1. B2PSb [I-42d, no. 122]: HSE06 elastic Debye temperature θ_D 680.5 K
2. AgInSe2 [Fd-3m, no. 227]: GGA-PBEsol energy per atom referenced to the R-3m atomic arrangement 0.190 meV atom⁻¹
3. TaMo3S2Se4Te2 [P3m1]: rev-vdW-DF2 V/N 21.0 Å³ per atom
4. C13H6Se12 [P-1, no. 2]: r²SCAN+D3(BJ) electron effective mass 1.82 m_0
5. L12 PtNi3 [Pm-3m], +1.5% uniaxial strain along [110]: r²SCAN DOS within ~0.2 eV of E_F 1.204 states/eV per atom, ⟨v_F⟩ 2.965 10⁵ m/s, spin polarization near the Fermi level -74.13 %, largest local spin magnetic moment μ_spin 0.857 μ_B, strain energy E_s 1.463 meV atom⁻¹, stress along the uniaxial loading direction (positive for tension) 3.391 GPa
6. TaRuCu3Pt [Cm, no. 8], Cm-type order, 42% pairs of dissimilar atoms: BLYP (remark: doubtful: it includes the strain energy of another functional's geometry) E_form 0.01 eV atom⁻¹
7. NaLa2TaO6 [P21/c, no. 14], (100) plane strained biaxially by +0.8%: r²SCAN unit-cell edge length a 5.676 Å, cell parameter along the b axis 6.019 Å, c lattice constant 9.958 Å, density 6.849 g cm⁻³, average nearest-neighbour interatomic distance 2.106 Å, shortest La nearest-neighbour distance 2.372 Å
8. Sr2ZrHfO6 [P21/c, no. 14]: r²SCAN V/N 13.8 Å³ per atom
9. Y3GaO6 [Cmc21, no. 36], under 10 GPa pressure: r²SCAN distance from yttrium to the furthest atom in its first coordination sphere 2.509 Å, volumetric strain -5.704 %
10. V2CrC2 [Cmc21]: GGA-PBEsol DOS within ~0.2 eV of E_F 0.660 states/eV per atom
11. CuPdFeF6 [P42nm, no. 102]: r²SCAN largest local spin magnetic moment μ_spin 4.120 μ_B
12. TiGeO4 [I-4, no. 82]: r²SCAN E_form -2.49 eV atom⁻¹